Computed values

Within TASK, an O vacancy near the interface of amorphous SiO₂ on monolayer MoS₂ (a-SiO₂ side, 4.1 Å from interface 1, site with 2 Si nearest neighbors) (remark: one site in one model; one charge is only metastable; includes a wider rearrangement of the stack; the same calculation in HSE06 missed its lab check) is found to have an ε(+2/0) − E_VBM (monolayer MoS₂) of -0.98 eV.